Task: estimate the PBEsol ΔSCF on r²SCAN+rVV10 geometries result for a surface Ti atom (bonded to 8 Si, and to 2 N of the adsorbate; 1.8 Å below the adsorbate-free surface's top heavy atom) beside intact adsorbed N2 on pristine C54 TiSi2(001) (coverage 0.64 per nm²) (remark: its lab check passed, but had no case like this; the thin slab distorts; the surface is metastable, as it has a lower form; a bond of the surface opens).
Answer: Ti 2p3/2 CLS relative to the substrate component 0.78 eV

Task: estimate the r²SCAN ΔSCF on r²SCAN+rVV10 geometries result for a surface Ti atom (bonded to 6 N; 2.3 Å below the surface's top heavy atom; one of 12 alike) of bare TiN(111), ending in Ti (remark: its lab check passed, but had no case like this).
Answer: Ti 2p3/2 CLS relative to the substrate component -0.06 eV, initial-state contribution to the Ti 2p3/2 core-level shift relative to the substrate peak -0.17 eV and relaxation contribution to the Ti 2p3/2 chemical shift with respect to the substrate peak 0.11 eV